| crystal | space group | method | formation energy per atom [eV atom⁻¹] |
|---|---|---|---|
| Cs2PtP2 | Pmma | r²SCAN | -0.64 |